Calculated properties

Q: What does r²SCAN give for an In atom (with a share of the trapped electrons; neighbours O at 2.12 and 2.19 Å; nearest metal In at 3.39 Å; 3.6 Å from the defect) at interstitial H (charge -1; as a hydroxyl; nearest metals Zn at 2.5 Å, In at 2.7 Å, In at 2.7 Å, Ga at 2.9 Å and Ga at 3.6 Å) in low-density a-InGaZnO4 (ρ = 4.75 g/cm³) (remark: not checked against measurements; a learned potential made the glass; it may ionize in a larger cell; metals trap two of the electrons, and in HSE06 such forms are almost never as stable as charge +1; without the cell's charged background, about 0.2 eV higher per unit of positive charge; with the core hole its sign may differ)?
A: The initial-state ΔBE(In 1s) vs. the In mean in the defect-free film is -0.37 eV and the initial-state In 1s core-level shift (CLS) from the same atom's binding energy in the pristine structure is -0.25 eV.